* LiCa$_4$B$_3$N$_6$ [Im-3m]: HSE06 calculated smallest direct band-gap energy E$_g$,dir 4.20 eV
* PdSe$_2$O$_5$ [C2/c]: HSE06+D3 calculated smallest direct band-gap energy E$_g$,dir 3.00 eV, calculated band gap with SOC 2.98 eV, calculated density 4.99 g/cm^3, decomposition energy (negative if stable) -17 meV atom⁻¹
* ZnTe [F-43m]: HSE06 calculated smallest direct band-gap energy E$_g$,dir 2.30 eV; vs measured: band gap = 2.26 eV (298 K)
* YSbO$_4$ [P2$_1$/c], ISPIN = 1: r²SCAN calculated smallest direct band-gap energy E$_g$,dir 3.44 eV